DFT results

## trigonal barium disilicide, electrons
HSE06+SOC results
S (900 K, doping 1e+18 cm⁻³): -7 μV/K
S (900 K, doping 1e+19 cm⁻³): -7 μV/K
S (900 K, doping 1e+20 cm⁻³): -8 μV/K
S (900 K, doping 1e+21 cm⁻³): -14 μV/K

## antiperovskite Co3InN
r2SCAN results
one-dimensional rms displacement of Co atoms at 0 K: 0.040 Å
one-dimensional rms displacement of In atoms at 0 K: 0.033 Å
one-dimensional rms displacement of N atoms at 0 K: 0.050 Å

## Ba2.688Sr0.312GeO (Pnma), random alloy
HSE06 results
theoretical band-gap energy (incl. SOC): 0.56 eV
theoretical bowing constant of the band gap: 0.24 eV

## CuC3N3H4Br (P-1), holes
HSE06+SOC results
remark: The holes are so heavy that they may hop rather than move in bands, which the calculation assumes
peak relaxation-time-normalized power factor at 300 K: 8.2 ×10¹⁰ W/(m K² s)
peak relaxation-time-normalized power factor at 600 K: 8.1 ×10¹⁰ W/(m K² s)
peak relaxation-time-normalized power factor at 900 K: 7.4 ×10¹⁰ W/(m K² s)